First-principles data

monoclinic Sc₄HfTiIr₆ (space group C2/m, #12) was studied in DFT-r2SCAN, where its smallest first-neighbour distance of scandium equals 2.759 angstrom and its largest Sc–ligand distance in the first coordination shell equals 3.406 angstrom.